compound  space group  case  measured  theory  result
Ba3In2Al3 intermetallic  P6_3/mmc  (10-11) face, terminated by Ba (out of BaAl), with Al (out of BaAl) and Ba beneath and, on the other side, terminated by Ba (out of BaAl), with Ba, Al (out of BaAl) and Ba beneath  -  r²SCAN  γ_avg 0.68 J/m^2; mean surface stress (fxx + fyy)/2 (tension positive) 0.5 N/m
Li2PtIn intermetallic  F-43m  (100) face, LiIn-terminated, with LiPt beneath and, on the other side, LiPt-terminated, with LiIn beneath  -  r²SCAN  γ_avg 1.07 J/m^2; mean surface stress (fxx + fyy)/2 (tension positive) 1.0 N/m
CaIrZn3  P4/nmm  (001) surface, ending in Zn over 2 Ca and Ir and, on the other side, ending in Zn over Ir  -  r²SCAN  γ_avg 1.31 J/m^2; mean surface stress (fxx + fyy)/2 (tension positive) 0.7 N/m
La5NiGa2 intermetallic  Pbam  (110) face, LaGa-terminated, with La beneath and, on the other side, La-terminated, with La and 2 Ni beneath  -  r²SCAN  γ_avg 0.87 J/m^2; mean surface stress (fxx + fyy)/2 (tension positive) 0.2 N/m
antiperovskite Mn3IrN(111) slab  -  terminated by half a plane of N, with Mn3Ir beneath  -  r²SCAN  γ_avg 2.05 J/m^2; mean surface stress (fxx + fyy)/2 (tension positive) 0.9 N/m
shandite-type Ni3Sn2S2  R-3m  (0001) surface, ending in Sn over S and, on the other side, ending in S over Ni3Sn  -  r²SCAN  γ_avg 0.50 J/m^2; mean surface stress (fxx + fyy)/2 (tension positive) 1.2 N/m
BaTl2 intermetallic  P6_3/mmc  (0001) face, Tl-terminated, with Tl beneath and, on the other side, Ba-terminated, with Tl beneath  -  r²SCAN  γ_avg 0.58 J/m^2; mean surface stress (fxx + fyy)/2 (tension positive) 0.1 N/m
AgCuGa2O4  P-6m2  (10-10) surface, ending in CuO2 over 2 Ga and, on the other side, ending in AgO2 over 2 Ga  -  r²SCAN  γ_avg 0.88 J/m^2; filled surface-state position with respect to the VB maximum 0.21 eV; mean surface stress (fxx + fyy)/2 (tension positive) 1.7 N/m
chromium vanadium telluride (Cr2VTe4)  C2/m  (100) face, Te-terminated, with Cr beneath and, on the other side, Te-terminated, with V beneath  -  r²SCAN  γ_avg 0.68 J/m^2; mean surface stress (fxx + fyy)/2 (tension positive) 0.2 N/m
Mn2TiV3(PO4)6  R3  (10-11) surface, ending in O over P, O (out of MnO2), O, O, V, O and P and, on the other side, ending in O over PO, MnO (out of MnO2) and O  -  r²SCAN  γ_avg 1.38 J/m^2; mean surface stress (fxx + fyy)/2 (tension positive) 0.9 N/m
51R-SiC  R3m  (01-12) surface, ending in half a plane of Si2C2 over Si2C2 and Si3C3  SiC (phase not stated): mean surface energy 2.8 J/m² (ceramic)  r²SCAN  γ_avg 3.33 J/m^2; mean surface stress (fxx + fyy)/2 (tension positive) -0.2 N/m
calcium magnesium indium nitride (Ca2Mg2In2N)  I4_1/amd  (001) face, Mg-terminated, with In beneath and, on the other side, Ca2N-terminated, with Mg beneath  -  r²SCAN  γ_avg 1.00 J/m^2; mean surface stress (fxx + fyy)/2 (tension positive) 1.2 N/m
La2Zn17 intermetallic  R-3m  (01-12) face, terminated by 3 Zn, with 3 Zn and 2 Zn beneath and, on the other side, terminated by 3 Zn, with 2 Zn beneath  -  r²SCAN  γ_avg 1.26 J/m^2; mean surface stress (fxx + fyy)/2 (tension positive) 0.8 N/m
Ba3Nb16O23  Cmmm  (100) surface, ending in Nb7O8 over Nb7O8 and, on the other side, ending in Ba3Nb2O7 over Nb7O8  -  r²SCAN  γ_avg 1.26 J/m^2; mean surface stress (fxx + fyy)/2 (tension positive) 2.6 N/m
Mg3Ta2Al18 intermetallic  Fd-3m  (111) face, terminated by 3 Al, with 3 Al and Mg beneath and, on the other side, terminated by 6 Al, with 3 Al beneath  -  r²SCAN  γ_avg 1.19 J/m^2; mean surface stress (fxx + fyy)/2 (tension positive) 0.7 N/m
calcium nickel boride (Ca3Ni7B2)  R-3m  (01-12) face, Ni-terminated, with CaNi beneath and, on the other side, Ca-terminated, with B beneath  -  r²SCAN  γ_avg 1.69 J/m^2; mean surface stress (fxx + fyy)/2 (tension positive) 1.3 N/m
LaRh2Sn4 intermetallic  Pnma  (100) face, terminated by half a plane of La, with Sn beneath  -  r²SCAN  γ_avg 0.98 J/m^2; mean surface stress (fxx + fyy)/2 (tension positive) 1.1 N/m
LaMg4Cu intermetallic  P-62m  (11-20) face, terminated by half a plane of Mg, with Mg and 2 Mg beneath and, on the other side, terminated by half a plane of Mg, with 2 La beneath  -  r²SCAN  γ_avg 0.94 J/m^2; mean surface stress (fxx + fyy)/2 (tension positive) 0.5 N/m
La2NiCuGe4  Amm2  (113) surface, ending in Cu over Ge and, on the other side, ending in Ni over Ge  -  r²SCAN  γ_avg 1.05 J/m^2; mean surface stress (fxx + fyy)/2 (tension positive) 1.2 N/m
rock-salt lutetium monoselenide(111) slab  -  Se-terminated, with Lu beneath and, on the other side, Lu-terminated, with Se beneath  -  r²SCAN  γ_avg 0.85 J/m^2; mean surface stress (fxx + fyy)/2 (tension positive) 1.1 N/m
orthorhombic distrontium silicide(101) slab  -  Sr-terminated, with Si beneath and, on the other side, Sr-terminated, with SrSi beneath  -  r²SCAN  γ_avg 0.74 J/m^2; mean surface stress (fxx + fyy)/2 (tension positive) 0.5 N/m
W3Se2S4(0001) slab  P3m1  S-terminated, with W, S and Se beneath  -  r2SCAN+rVV10  γ_avg 0.19 J/m^2; work of cleavage 23.9 meV/Å^2; mean surface stress (fxx + fyy)/2 (tension positive) 0.0 N/m
Mo5Al22 intermetallic  Fdd2  (010) face, Al-terminated, with Al, Al and Mo beneath and, on the other side, Al-terminated, with Al and Mo beneath  -  r²SCAN  γ_avg 1.51 J/m^2; mean surface stress (fxx + fyy)/2 (tension positive) 0.7 N/m
La2Mg4CoCu intermetallic  Amm2  (102) face, terminated by half a plane of La, with La and Mg beneath and, on the other side, terminated by half a plane of La, with Mg beneath  -  r²SCAN  γ_avg 0.97 J/m^2; mean surface stress (fxx + fyy)/2 (tension positive) 0.4 N/m